DFT results

Y2WIr3 (R-3m)
functional: r2SCAN
G-modulus: 88 GPa
elastic modulus (E): 231 GPa